Compound, Space group, Theory, Cell volume per atom [A^3/atom]
intermetallic Ni6Zn8Ga, R-3, PBEsol, 13.3
MnFeCo3PtNi2, P2/m, PET-OMat-S (machine-learned potential), 11.8
CuZnCdInS4, I-4, HSE06, 21.9
lithium zinc germanate, Pmn21, r²SCAN+rVV10, 10.6
intermetallic PtPd8, I4/mmm, PET-OMAD-S (machine-learned potential), 14.6
La5YSb6, C2/m, PBEsol, 32.7
HfSSe, P21/m, r²SCAN+D3(BJ), 23.8
Cd5HgS3Te3, Cm, r²SCAN, 30.2
Cd8Hg2TeS3Se6, Pm, PET-OMAD-S+D3(BJ) (machine-learned potential), 26.8
Ge3Si2, I41/amd, HSE06, 21.7
Ga2TeSe4, C2/m, HSE06+D3(BJ), 24.6
GaAl3P2Sb2, Cm, PBEsol, 24.3
intermetallic Hf3AuCu2Zn3, P-62m, r²SCAN, 16.4
Ir3TeS, R3, r²SCAN, 17.9
Ca2Ag2CoO2S2, I4/mmm, PBEsol, 15.0
cesium tin sulfide (CsSnS3), P-1, HSE06, 33.2
intermetallic Nb3Pd2, I4/mmm, r²SCAN, 16.5
rubidium calcium zinc selenide (Rb2CaZn2Se4), C2/m, PBEsol, 27.2
intermetallic CrPdPt2, P4/mmm, r²SCAN, 14.7
intermetallic SrCo2Ga5, Immm, r²SCAN, 17.3
yttrium nickel fluoride (Y2NiF8), C2/m, PET-OMat-S (machine-learned potential), 13.4
strontium copper iron fluoride (SrCuFe2F8), Cmmm, PBEsol, 13.5
titanium nitride (Ti4N), Pm-3m, HISS, 14.1
CdHg3Se3S, R3m, Stillinger-Weber (force field), 27.3